Simulation summary

rock-salt YBi (space group Fm-3m)
functional: r2SCAN+rVV10
mean linear thermal expansion coefficient at 300 K within the full quasi-harmonic approximation (r2SCAN): 11.1 ×10⁻⁶ K⁻¹
proportion of the positive part of the thermal expansion coefficient α at 300 K cancelled by phonons with Grüneisen parameter γ < 0, from the r2SCAN functional: 0.00 %

Ca2Rh3As3 (space group Immm)
functional: r²SCAN
mean linear thermal expansion coefficient at 300 K within the full quasi-harmonic approximation (r2SCAN): 13.7 ×10⁻⁶ K⁻¹
proportion of the positive part of the thermal expansion coefficient α at 300 K cancelled by phonons with Grüneisen parameter γ < 0, from the r2SCAN functional: 3 %

Hf2PbC (space group P63/mmc)
functional: r²SCAN
mean linear thermal expansion coefficient at 300 K within the full quasi-harmonic approximation (r2SCAN): 7.7 ×10⁻⁶ K⁻¹
proportion of the positive part of the thermal expansion coefficient α at 300 K cancelled by phonons with Grüneisen parameter γ < 0, from the r2SCAN functional: 0.00 %
expt.: linear thermal expansion coefficient 8.3 10⁻⁶/K (211 MAX phase, polycrystal, dilatometry)

orthorhombic NiTiAs2 (space group Pnma)
functional: r²SCAN
mean linear thermal expansion coefficient at 300 K within the full quasi-harmonic approximation (r2SCAN): 13.2 ×10⁻⁶ K⁻¹
proportion of the positive part of the thermal expansion coefficient α at 300 K cancelled by phonons with Grüneisen parameter γ < 0, from the r2SCAN functional: 0.00 %

orthorhombic GaTa3C (space group Cmcm)
functional: r²SCAN
mean linear thermal expansion coefficient at 300 K within the full quasi-harmonic approximation (r2SCAN): 6.4 ×10⁻⁶ K⁻¹
proportion of the positive part of the thermal expansion coefficient α at 300 K cancelled by phonons with Grüneisen parameter γ < 0, from the r2SCAN functional: 0.00 %